According to LAK on r²SCAN geometries, the β polymorph of Ga2O3 (C2/m) with 6.3×10²⁰ arsenic atoms per cm³ in place of 1.67% of its gallium atoms (charge-neutral periodic doping, site bonded to 6 oxygen atoms, cell fixed to the undoped r2SCAN lattice, dopant site symmetry m, no spin-orbit interaction) (remark: not checked against measurements; another form is close in energy, and other methods may prefer it) has a computed average energy of the As s in-gap band measured from the valence-band maximum of 1.69 eV, a computed As-s impurity band bottom relative to E_V of 1.63 eV, a computed maximum energy of the As s-like band in the gap above the valence band edge of 1.70 eV, an occupancy of the As s gap level of 100 % and an As-atom weight of the As s gap level of 29 %. At the r²SCAN level, oxygen vacancy in amorphous mixed In–Ga oxide, metal ratio In:Ga = 3:1 (E_F at CBM, ½O2 as reference state, 180-atom structure no. 6) (remark: a learned potential made the glass; not checked against measurements; corrected for the glass's own relaxation) shows a combined formation (lowest) and long-range migration energy, E_f + E_b, in the +2 charge state of 2.71 eV. According to GGA-PBEsol, interstitial B at the tetragonal MoSi2(110)/Ru(0001) coincidence interface (interfacial solute density of one atom per 1.24 nm², 7:19 surface cells in coincidence at 4.2°, ruthenium layer strained by 1.6% and 1.3%) (remark: the same calculation in r2SCAN missed its lab check; an idealized interface, with no sites tried inside the Ru; the conductor would break within itself first) has a solute-induced change in the work of separation per solute atom in the Rice-Wang model, solute on the MoSi2 side after fracture (negative = embrittling) of 0.35 eV. According to transition-state theory on rev-vdW-DF2//r²SCAN+rVV10, the reaction O-H* + TiI4 → O-TiI3* + HI (first ligand exchange) on hydroxylated α-Al2O3(0001), with 15.3 bridging OH per nm² (1.37 nm² cell) (remark: r2SCAN+rVV10 missed its lab check on barriers; a higher saddle may lie on the way) has a log10 of the gas-surface reaction rate per available site (s⁻¹) at a reactant partial pressure of 1 Torr and 300 °C of 0.8, a log10 of the gas-surface reaction rate per available site (s⁻¹) at a reactant partial pressure of 1 Torr and 400 °C of 0.7, a log10 of the first-order rate constant in s⁻¹ for barrier crossing from the adsorbed state at 100 °C of -5.4, a log10 of the first-order rate constant in s⁻¹ for barrier crossing from the adsorbed state at 200 °C of -1.4, a log10 of the first-order rate constant in s⁻¹ for barrier crossing from the adsorbed state at 300 °C of 1.1 and a log10 of the first-order rate constant in s⁻¹ for barrier crossing from the adsorbed state at 400 °C of 3.0. According to r²SCAN with HSE06 band edges, cadmium incorporated on the aluminum sublattice (Cd_Al) in ScAl7N8 [Cm, No. 8] (ordered alloy, substitution at a 2a site surrounded by 4 nitrogen atoms on average 1.91 Å away, grown to best favour this substitution, with cadmium and aluminum chemical potentials of 0 and -2.23 eV referenced to the pure elements) (remark: the host itself is unstable; the chemical potentials are unsure; not converged with the cell's size; not checked against measurements) has a formation energy in the +1 charge state with the Fermi level at the valence band maximum of 4.39 eV, a formation energy in the 0 charge state with the Fermi level at the valence band maximum of 3.70 eV, a formation energy in the -1 charge state with the Fermi level at the valence band maximum of 4.89 eV, a formation energy in the -2 charge state with the Fermi level at the valence band maximum of 10.68 eV and a formation energy ΔE_f with the Fermi level at the center of the bandgap of 2.22 eV. According to r²SCAN+rVV10, the reaction SiH3CH3(g) → SiH2CH3* + H* (dissociative adsorption) at the two atoms of one dimer (bare Ge and bare Ge) on clean Ge(001)-2×1 with −1.5% in-plane biaxial strain (surface supercell of 2.48 nm²) has a d(Si–Ge) at the TS (bond formed) of 2.72 Å, a d(H–Ge) at the TS (bond formed) of 1.66 Å, a transition-state interatomic distance of the Si–H bond broken in the reaction of 1.82 Å and a lower bound on the size of the imaginary frequency along the reaction coordinate at the TS of 251 1/cm. According to PBEsol + non-self-consistent spin-orbit coupling on rescaled r²SCAN geometries, a free-standing (110) nanofilm (thickness 0.71 nm) of Al3Zr (zirconium trialuminide) [I4/mmm, No. 139] (D0₂₃ structure, 5 atomic layers, Al-terminated on both faces, 300 K, current along [1-1-1]) (remark: not checked against measurements) has a ballistic-limit G/W of 4.46 G₀/nm, a ballistic conductance normalised to cross-sectional area of 0.490 ×10¹⁵ S/m², a (G_bal/A)/(G_bal/A)_bulk of 1.56 and a relative conductivity σ/σ_bulk (constant-τ approximation, same τ for both) of 1.25. At the r²SCAN+rVV10 level, calcium- and titanium-codoped wurtzite GaN, with 8.33% and 8.33% of cation sites occupied, respectively ((0001) film, -2% biaxial strain, one Ga40Ca4Ti4N48 SQS, lowest-barrier unconstrained switching path found, 48 f.u.) shows a volume per cation at the transition state of 23.40 Å3, a saddle-point c/a ratio of 1.690 and a computed bandgap energy (at the transition state) of 2.00 eV.